{"formula": "InGaZnO4", "sg": "P2/m", "case": "Cr on Ga's site, Ga and Zn ordered in rows, charge +1, spin 1, about Cs symmetry, nucleus: Cr with 5 O at 1.75 to 2.09 Å, part of the defect and with the most spin", "xc": "PBEsol on HSE06 geometries", "remark": "not checked against measurements", "⁵³Cr quadrupolar coupling constant CQ [MHz]": 27.6}